DFT results

When a defect pair of the O self-interstitial and a substitutional W impurity at the Hf site in ordered Hf₀.₅Zr₀.₅O₂ in Pc, #7 (polar orthorhombic phase, Hf and Zr in alternate (001) planes, charge -2, spin 1, about C1 symmetry, nucleus: W with 7 O at 1.98 to 2.28 Å, part of the defect and with the most spin) is calculated with PBEsol on HSE06 geometries (remark: transition-metal guests' couplings missed their lab check; much of the isotropic part may be the PAW potential's error; the PAW potential made test molecules' isotropic parts too large; the orbital term is left out, and may be large; the isotropic part lacks core polarization), the A_iso(¹⁸³W) is -82.8 MHz.
We ran PBEsol on HSE06 geometries on a substitutional W impurity at the Ga site in beta-gallium oxide in C2/m, #12 (charge +1, spin 1, on the Ga site with 6 O at a mean 2.00 Å, about C1 symmetry, nucleus: W with 6 O at 1.95 to 2.11 Å, part of the defect and with the most spin) (remark: transition-metal guests' couplings missed their lab check; much of the isotropic part may be the PAW potential's error; the PAW potential made test molecules' isotropic parts too large; the orbital term is left out, and may be large; the isotropic part lacks core polarization) and found that its A_iso(¹⁸³W) is -82.8 MHz.
We ran DD-PBE0 on HSE06 geometries on a substitutional W impurity at the Ga site in IGZO (InGaZnO₄) in P2/m, #10 (Ga and Zn ordered in rows, charge +1, spin 1, about Cs symmetry, nucleus: W with 5 O at 1.88 to 2.14 Å, part of the defect and with the most spin) (remark: transition-metal guests' couplings missed their lab check; much of the isotropic part may be the PAW potential's error; the PAW potential made test molecules' isotropic parts too large; the orbital term is left out, and may be large; the isotropic part lacks core polarization) and found that its A_iso(¹⁸³W) is -183 MHz.
When a defect pair of the O self-interstitial and a substitutional W impurity at the Hf site in monoclinic hafnium oxide in P2₁/c, #14 (charge -1, spin 1/2, about C1 symmetry, nucleus: W with 8 O at 1.96 to 2.33 Å, part of the defect and with the most spin) is calculated with HSE06 (remark: transition-metal guests' couplings missed their lab check; much of the isotropic part may be the PAW potential's error; the PAW potential made test molecules' isotropic parts too large; the orbital term is left out, and may be large; the isotropic part lacks core polarization; in a test radical the isotropic part was over 25% off the all-electron value), the A_iso(¹⁸³W) is -162 MHz.